Formula	Space group	System	Functional	Remark	Result	experiment
Sn3Ge7Si2	C2	neutral Ge vacancy (site 3 of 6), 36-atom cell, from the pure elements	hybrid DFT (HSE06)	doubtful: it includes the strain energy of another functional's geometry	defect formation energy 3.11 eV	-
CaZr2Ir2	Fmmm	-	DFT (PBEsol)	-	calculated band gap 0.00 eV	-
WMo2VS8	P-6m2	neutral oxygen in an interstitial position (O_i), calculated in a cell of 36 atoms	HISS	-	net spin moment of the cell 3.073 μB; largest spin moment on one atom 1.157 μB	-
La2Ni3IrGe4	P4mm	neutral germanium antisite on the nickel site (GeNi) (5-fold site), 30-atom cell, μi = μi(pure element)	r²SCAN+rVV10	-	defect formation energy 0.42 eV	-
ZrBrCl	R3m	-	r²SCAN+D3(BJ)	-	lattice constant a 3.465 Å; lattice constant c 20.00 Å; density 4.949 g/cm³; mean distance to the nearest neighbour 2.652 Å; mean spacing of the layers 6.665 Å	-
alpha-NiMoO4	C2/m	niobium at the molybdenum position (NbMo) (site 1 of 2), sublattice concentration 1/4	DD-r²SCANH	doubtful: the k-mesh, or the interpolation on it, may be too coarse	calculated gap between filled and empty levels 0.213 eV	-
Sr3CaO4	Pm-3m	N substituting for O (next to 6 Sr), 1 in 16	r²SCAN+D4	-	substitution energy 5.99 eV	-
RuSe2	C2/m	sheet, 3 layers	rMS-RPBEl	-	electron affinity 4.15 eV	-
PtSeTe(010) surface	P2_1/m	7.8 Å thick layer	DFT (r2SCAN)	-	work function 5.14 eV	-
PbSe3	Pnma	neutral Se vacancy (2-fold site), 32-atom cell, Pb-rich	DFT (PBEsol)	-	defect formation energy 0.51 eV	-
AlB2-type MgB2	P6/mmm	-	rMS-RPBEl	-	calculated band gap 0.00 eV	band gap 0 eV (a metal, no gap)
IrPTe	Pmn21	(100) surface, 9.6 Å film	DFT (r2SCAN)	-	mean distance to the nearest neighbour 2.372 Å; distance between the film's outermost nuclei 8.273 Å; shortest distance between two atoms 2.245 Å	-
Nb4GaTe6Se2	Imm2	neutral vacant niobium site (VNb) (next to 3 Nb, 1 Se and 5 Te), calculated in a cell of 26 atoms	DFT (r2SCAN)	-	mean outward shift of the defect site's first shell of neighbours 0.009 Å; largest shift of a host atom 0.216 Å	-
HgZnS2(010) surface	Cm	9.8 Å thick layer	DFT (PBEsol)	-	ionization energy 5.77 eV	-
SrIrBN	P4/nmm	(100) surface, 16.9 Å film	DFT (PBEsol)	-	surface energy 1.68 J/m2	-
Ca2MgAsSb	Cmc21	(100) surface, 6.6 Å film	hybrid DFT (HSE06)	-	calculated smallest direct gap 0.780 eV	-